Simulation summary

Ba2Cu3VS6 (No. 15) by HSE06 -> theoretical band gap 1.55 eV
MgBe4Te5 (No. 119) by r2SCAN+rVV10 -> bulk modulus 55 GPa
Zr3Co8Cu (No. 160) by r2SCAN -> magnetic moment 0.78 μB per atom
Sb2Se2S (No. 62) by r2SCAN+rVV10 -> density 5.30 g/cm³, energy above competing phases 0 meV/atom, cohesive energy 3.11 eV/atom